First-principles data

Crystal & Space group & Case & Method & Remark & Electron work function [eV] & expt. \\
\hline
InIrY$_{2}$(110) surface & P4/mmm, no. 123 & 12.1 Å thick film & DFT-r2SCAN & - & 3.50 & - \\
β-BMo(100) surface & - & 6.3 Å thick film & DFT-HSE06 & - & 4.33 & - \\
ZrTiMo2C4 & C2/m & (010) surface, 4.6 Å film & DFT-PBEsol & - & 4.04 & - \\
CrMo(110) surface & Pm$\bar{3}$m, no. 221 & 10.5 Å thick film & MS-PBEl & - & 4.52 & - \\
Ba4Mg5Y & P4/mmm & (110) surface, 5.8 Å film & DFT-PBEsol & - & 2.58 & - \\
IrRu$_{2}$Si$_{3}$(110) surface & P4/mmm, no. 123 & 8.3 Å thick film & DFT-r2SCAN & - & 4.93 & - \\
Mg2Y3Sc & P4/mmm & (101) surface, 7.0 Å film & DFT-HSE06 & doubtful: the cells may differ in a second way, such as a distortion that only some of them made, so their differences needn't come from the stated change & 3.19 & - \\
Sc2SbTe & P4/mmm & (110) surface, 11.6 Å film & r2SCAN+SOC & - & 3.57 & - \\
GaSb(100) surface & I$\bar{4}$m2, no. 119 & 10.9 Å thick film & vdW-DF3-opt2 & - & 4.65 & GaSb (F-43m): work function 4 eV (single crystal, (100) face, p-type) \\
La6Co2Ni & P-31m & (11-20) surface, 10.3 Å film & DFT-r2SCAN & - & 2.57 & - \\
OsRuP4 & P2/m & (110) surface, 7.5 Å film & DFT-r2SCAN & - & 5.03 & - \\
CrIr(100) surface & Cmmm, no. 65 & 11.4 Å thick film & r2SCAN+rVV10 & doubtful: the run may have ended in a false, metastable or unconverged electronic or spin state & 4.29 & - \\
InPt$_{8}$(100) surface & I4/mmm, no. 139 & 4.2 Å thick film & DFT-HSE06 & - & 5.14 & - \\
TaW$_{5}$(100) surface & C2/m, no. 12 & 19.0 Å thick film & DFT-HSE06 & - & 4.09 & - \\
Co$_{3}$Nb$_{2}$Zn$_{2}$(10$\bar{1}$1) surface & R$\bar{3}$m, no. 166 & 10.7 Å thick film & r2SCAN+rVV10 & - & 3.63 & - \\
TiTaW2 & F-43m & (110) surface, 9.0 Å film & DFT-PBEsol & - & 4.75 & - \\
Pt3Zn2 & P4/mmm & (110) surface, 6.0 Å film & DFT-PBEsol & - & 5.16 & - \\
MgScNi & - & (001) film, about 8 Å thick (on the ordered crystal's own axes) & DFT-HSE06 & - & 3.64 & - \\
InLa$_{4}$Te$_{3}$(100) surface & I4/mmm, no. 139 & 9.6 Å thick film & r2SCAN+SOC & - & 3.05 & - \\
AlPtY$_{4}$Zn$_{2}$(11$\bar{2}$0) surface & R$\bar{3}$m, no. 166 & 5.0 Å thick film & DFT (LDA) & - & 2.64 & - \\
Ag$_{3}$CaSr$_{2}$(10$\bar{1}$0) surface & P$\bar{3}$m1, no. 164 & 13.9 Å thick film & r2SCAN+SOC & - & 2.72 & - \\
ordered Sn$_{0.25}$Ge$_{0.75}$(010) surface & Imm2, no. 44 & H-terminated 6.8 Å slab & DFT (LDA) & - & 4.33 & - \\
Co$_{6}$HfZn$_{5}$ & - & thin film exposing the (010) face, ~12 Å thick ({110} of the parent cubic lattice), outermost Zn replaced by Hg & WC & - & 3.63 & - \\
FePd$_{6}$Zn$_{5}$(100) surface & C2/m, no. 12 & 13.0 Å thick film & DFT-HSE06 & - & 4.54 & - \\